r²SCAN predicts that Al4B6O15 (R3) has a high-frequency dielectric constant ε_∞ (r2SCAN) of 2.58.